[r2SCAN meta-GGA] Nb5 Ru1 Ta2 (Pbam), Ru-99 Moessbauer spectrometry: isomer shift (IS) at the Ru site relative to Ru metal = 0.00 mm/s, quadrupole coupling eQV_zz at the Ru site = 0.58 mm/s, Vzz at the Ru nucleus = 7.54 ×10²¹ V/m², asymmetry parameter of the electric field gradient at Ru = 0.07
[r²SCAN+rVV10] C18H16N2 (P-1): shear modulus of elasticity = 7.2 GPa, Young's modulus = 18.3 GPa, Poisson's ratio (μ) = 0.27, calculated density = 1.38 g/cc, bulk modulus of elasticity = 12.4 GPa, universal elastic anisotropy index = 9.6
[r2SCAN meta-GGA] Ni1 Ta1 V1 (Amm2): formation energy from the elements = -0.22 eV/atom
[r2SCAN meta-GGA] Ac1 Ba2 O6 Sb1 (C2/m): n(Ba 5p) per atom summed over filled states = 5.9, VBM-referenced center of mass of the occupied Ba 5p partial DOS = -10.84 eV, n(Ac 6d) per atom summed over filled states = 1.3, VBM-referenced center of mass of the occupied Ac 6d partial DOS = -2.25 eV, n(Ac 5f) per atom summed over filled states = 0.6, VBM-referenced center of mass of the occupied Ac 5f partial DOS = -1.63 eV
[r2SCAN meta-GGA] As1 C1 Se2 Y4 (P2/m): real part of the dielectric function at 633 nm = 9.9, imaginary relative permittivity (2nk) at 633 nm = 4.5
[r²SCAN+rVV10] Au1 Fr3 Rb2 Sb2 (R-3m): magnitude of the Sb quadrupole coupling constant = 174 MHz, highest zero-field quadrupole resonance frequency of the Sb nuclei = 52.3 MHz
[r2SCAN meta-GGA] Ti2PdCuGa2 (P-6m2): plasma energy ħω_p = 3.68 eV, r.m.s. Fermi speed = 4.38 ×10⁵ m/s, electrical resistivity times electron MFP = 16.8 ×10⁻¹⁶ Ω m², minimum plasma frequency = 2.81 eV, largest principal value of ωp = 4.98 eV, product of resistivity and electron mean free path along the most favourable axis = 9.92 ×10⁻¹⁶ Ω m²
[r2SCAN meta-GGA] Au2 In4 Mg5 (Pbam): plasma energy ħω_p = 6.09 eV, r.m.s. Fermi speed = 9.67 ×10⁵ m/s, electrical resistivity times electron MFP = 13.6 ×10⁻¹⁶ Ω m², minimum plasma frequency = 5.37 eV, largest principal value of ωp = 7.31 eV, product of resistivity and electron mean free path along the most favourable axis = 10.3 ×10⁻¹⁶ Ω m²
[HSE06 hybrid DFT] F5 Mn1 Na2 (P2_1/c): calculated Eg (direct) = 4.07 eV
[r2SCAN meta-GGA] Ca2 Ga1 Ge4 Ir3 (P-4m2): formation energy from the elements = -0.55 eV/atom
[r2SCAN meta-GGA] ZrFeZn4 (F-43m): n(Zr 4d) per atom summed over filled states = 3.7, occupied Zr 4d band centre relative to EF = -2.16 eV, n(Fe 3d) per atom summed over filled states = 6.9, occupied Fe 3d band centre relative to EF = -2.21 eV, n(Zn 3d) per atom summed over filled states = 9.9, occupied Zn 3d band centre relative to EF = -7.82 eV
[r2SCAN meta-GGA] Fe6 Ge6 Sr1 (P6/mmm): bulk modulus K = 113 GPa
[r2SCAN meta-GGA] Al1 As1 Zr4 (P4/mcc): magnitude of the Al quadrupole coupling constant = 4.52 MHz, highest zero-field quadrupole resonance frequency of the Al nuclei = 1.36 MHz, Vzz at the As nucleus = 18.2 ×10²¹ V/m², asymmetry parameter of the electric field gradient at As = 0.00, magnitude of the As quadrupole coupling constant = 137 MHz, highest zero-field quadrupole resonance frequency of the As nuclei = 68.5 MHz
[r2SCAN meta-GGA] Co4 Ge10 Yb5 (P4/mbm): Vzz at the Co nucleus = 1.98 ×10²¹ V/m², asymmetry parameter of the electric field gradient at Co = 0.68, magnitude of the Co quadrupole coupling constant = 20.1 MHz, highest zero-field quadrupole resonance frequency of the Co nuclei = 4.10 MHz
[r²SCAN+U shifted to the HSE06 gap] Mn2 O8 Ra3 (R-3m): E_onset (direct absorption, α = 1/μm) = 3.54 eV, calculated offset of the absorption onset above the band gap = 0.04 eV, E_onset (direct absorption, α = 10/μm) = 3.81 eV, α_dir(589 nm) = 0.00 per μm, η_max of an ideal 0.5 μm thick solar cell (direct transitions only) = 1.1 %
[r2SCAN meta-GGA] O12 Pt1 Sr4 Ti3 (P4/m): formation energy from the elements = -3.03 eV/atom